Ru2CoNiAl4 (space group P4/mmm), Ir on the Ru site (site 1 of 2), 1 in 8 by PBEsol → density of states within about 0.4 eV of the Fermi level 0.271 states/eV per atom
Pd9Sn2Bi (space group P4/mmm), Cd on the Sn site, 25% Cd by PBEsol (remark: doubtful: the average over energy may be far from the value at the Fermi level itself, and can even change the other way) → density of states within about 0.4 eV of the Fermi level 0.441 states/eV per atom
MgRuNi2C (space group P4/mmm), Fe on the Ru site, 1 in 6 by r2SCAN (remark: doubtful: the average over energy may be far from the value at the Fermi level itself, and can even change the other way) → density of states within about 0.4 eV of the Fermi level 0.420 states/eV per atom
HfSeTe (space group Cm), I on the Te site (site 4 of 5), 1 in 10 by r²SCAN+rVV10 → density of states within about 0.4 eV of the Fermi level 0.249 states/eV per atom
MgLa2Sn9 (space group P4/mmm), neutral Mg-on-Sn antisite defect (site 2 of 4), 24-atom cell by r²SCAN+SOC → density of states within about 0.4 eV of the Fermi level 0.489 states/eV per atom
Fe3Co5Pd2 (space group P3m1) by r2SCAN → density of states within about 0.4 eV of the Fermi level 0.896 states/eV per atom, spin polarisation near the Fermi level -69.32 %, largest spin moment on one atom 3.001 μB
Ca5AuSi2 (space group Fmmm), Ga substituting for Si, 1 in 8 by HSE03 → density of states within about 0.4 eV of the Fermi level 0.504 states/eV per atom
Be12Au (space group I4/mmm), neutral N interstitial, 52-atom cell by HSE06 → density of states within about 0.4 eV of the Fermi level 0.165 states/eV per atom
NbMnRh6 (space group P4/mmm) by r2SCAN → density of states within about 0.4 eV of the Fermi level 0.880 states/eV per atom, spin polarisation near the Fermi level 13.87 %, largest spin moment on one atom 3.953 μB
TaFeAs (space group Pnma) by LDA → density of states within about 0.4 eV of the Fermi level 0.567 states/eV per atom
In3B3P5As (space group P3m1), Si on the B site (next to 3 As and 1 P), 1 in 9 by AM05 → density of states within about 0.4 eV of the Fermi level 0.121 states/eV per atom
Rb2WClBr5 (space group I4mm), I on the Br site (site 1 of 2), 1 in 20 by PBEsol → density of states within about 0.4 eV of the Fermi level 0.785 states/eV per atom
La3AuGa3Ge2 (space group P31m) by HSE06 → density of states within about 0.4 eV of the Fermi level 0.370 states/eV per atom
TaRuRhNi (space group Pmmm), Ag on the Ru site, 1 in 8 by PBEsol → density of states within about 0.4 eV of the Fermi level 0.758 states/eV per atom
Hf4GeC2Bi (space group P-6m2), neutral N interstitial, 32-atom cell by r²SCAN+SOC → density of states within about 0.4 eV of the Fermi level 0.357 states/eV per atom
MnFeSi2 (space group P4/mmm) by HSE06 (remark: doubtful: a missing or small moment may come from starting with too little spin, or none) → density of states within about 0.4 eV of the Fermi level 0.533 states/eV per atom